Simulation summary

According to DFT (r2SCAN), diffusion of interstitial He in trinickel silicide (Ni3Si) in No. 221 (highest saddle point along the three-dimensional migration path, He adjacent to 1 Ni and 1 Si) has a nearest He–Ni separation of 1.58 angstrom, a nearest He–Si separation of 1.83 angstrom, a He offset from the nearest ideal Ni position of 1.12 angstrom and a jump length λ of the helium atom of 2.03 angstrom.